{"formula": "bare (0001) face of ruthenium", "case": "tetrakis(dimethylamido)hafnium adsorbed on a full inhibitor layer of acetylacetone (enol) (bound by Hacac → C5H7O2* + ½ H2; 2.5 per nm²), less one molecule per cell,, 1.57 nm² surface unit cell", "xc": "r2SCAN+rVV10", "closest approach of the molecule's H to any surface Ru atom [Å]": 2.04, "vertical distance of the precursor's Hf above the undisturbed layer's highest heavy atom [Å]": 2.6, "adsorbate net charge from Bader analysis [e]": 0.11}